Computed values

Crystal & Symmetry & Case & Theory & γ_surf [J/m²] \\
\hline
TiMoCu & P4/nmm & (101) surface, ending in MoCu over Ti & r²SCAN & 2.77 \\
(110)-oriented cubic Cl6Cs2Ta surface & Fm-3m, no. 225 & 2 Cl termination above Cs2TaCl2 & r2SCAN+rVV10 & 0.21 \\
LiHSO4 & P21/c & (010) surface, ending in Li (out of LiO) over O (out of LiO) and O & r2SCAN+rVV10 & 0.39 \\
(101)-oriented tetragonal Ta2W surface & I4/mmm, no. 139 & Ta termination above W & r²SCAN & 3.31 \\
(01-12)-oriented rhombohedral B2GeMnO6 surface & R-3, no. 148 & B termination above O & r2SCAN+U & 1.02 \\
SrSi6 & Cmcm & (110) surface, ending in 2 Si over Sr & r²SCAN & 0.66 \\
(2-1-112)-oriented rhombohedral MnO8Se2Sr surface & R-3, no. 148 & 2 O (out of MnO8Se2Sr) termination above SrMnSe2O6 (out of MnO8Se2Sr) and MnO8Se2Sr & r2SCAN+U & 0.42 \\
Ho2O2S & P-3m1 & (10-10) surface, ending in half a plane of S over HoO & r²SCAN & 1.37 \\
(011)-oriented monoclinic BCo2Nb surface & P21/c, no. 14 & B termination above Co & r²SCAN & 2.83 \\
CsCeSiS4 & Pnma & (010) surface, ending in half a plane of S over CsCeSiS2 & r2SCAN+rVV10 & 0.37 \\
AgZn2InS4 & I-42m & (101) surface, ending in half a plane of Ag over S & r²SCAN & 0.52 \\
La3Ag4Si2 & C2/m & (31-3) surface, ending in La3Ag4Si2 over La3Ag4Si2 & r²SCAN & 1.15 \\